Calculated properties

Si2ON2 (Cmc2_1, #36), substitutional Nb on the Si site (NbSi) / DD-RSH-CAM / (+1/0) thermodynamic transition level above the valence band edge: 3.85 eV / (+1/0) thermodynamic transition level below the conduction band edge: 4.29 eV / (0/-1) thermodynamic transition level above the valence band edge: 5.48 eV / (0/-1) thermodynamic transition level below the conduction band edge: 2.65 eV / (-1/-2) thermodynamic transition level above the valence band edge: 7.28 eV / (-1/-2) thermodynamic transition level below the conduction band edge: 0.85 eV
Ga2SiS (I-42d, #122), S-on-Ga antisite defect (SGa), under the most favorable growth conditions for the defect / r2SCAN with HSE06 band edges (remark: further charges may be stable) / formation energy (charge 0, Fermi level at VBM): 2.48 eV / formation energy (charge -1, Fermi level at VBM): 3.05 eV
kyanite (Al2SiO5) (P-1, #2), (001)-oriented surface, outermost layer 2 O, subsurface Al and O, from the bulk band edges / DFT-HSE06 / electron affinity χ: 1.25 eV
ScCa2SbO6 (P2_1/c, #14), substitutional Fe on the Sc site (FeSc) / r2SCAN with HSE06 band edges (remark: further charges may be stable) / unpaired electron number in the q = +2 state: 3 / unpaired electron number in the q = +1 state: 4 / unpaired electron number in the q = 0 state: 5 / unpaired electron number in the q = -1 state: 4 / unpaired electron number in the q = -3 state: 4